First-principles data

Ge3Cl8 (space group #219), P = 2 GPa / rVV10 / atomic volume: 26.0 Å³/atom
Cu2NiO2 (space group C2/c), spins parallel / LDA+U / max. atomic spin moment m_s: 1.519 μB